Formula; Space group; Theory; Refractive index in the long-wavelength limit; High-frequency relative permittivity; Index of refraction n for 589 nm light; Δn (long-wavelength limit); Birefringence at a wavelength of 589 nm; Direct absorption onset at α = 1 μm⁻¹ [eV]
Lu2PdO4; Cmce; r²SCAN shifted to the HSE06 gap; 2.32; 5.38; 2.48; 0.401; 0.576; 2.83
SrBSe3; P21/c; r²SCAN+rVV10 shifted to the HSE06 gap; 2.57; 6.63; 3.30; 0.634; 1.878; 2.00